First-principles data

(100) Mg2Cd2HgTeSe4 surface (space group C2, no. 5), t_film = 4.8 Å by DFT-PBEsol => calculated bandgap energy 1.34 eV
(110) Fe3NiB2 surface (space group Fmm2, no. 42), t_film = 3.5 Å by DFT-PBE => density of states within about 0.2 eV of the Fermi energy 0.659 states/eV per atom, spin polarisation of the electronic states near the Fermi level -33.88 %, largest local spin magnetic moment μ_spin 2.451 μ_B
In2Sb2TeSe5, 2D sheet by DFT-HSE06 (remark: doubtful) => ionization potential (IP) 6.03 eV
(100) LaZnSbO surface (space group P4/nmm, no. 129), t_film = 6.3 Å by DFT-PBEsol => surface energy γ 0.79 J/m²